DFT results

Compound; Space group; Method; Remark; Mixing enthalpy with respect to Cmcm SrPtAs2 and Cmcm SrPtSb2 [meV per atom]
ordered SrPtSb0.5As1.5; Amm2; DFT-PBEsol; doubtful: the cell and its end members may not have kept one structure; 15.24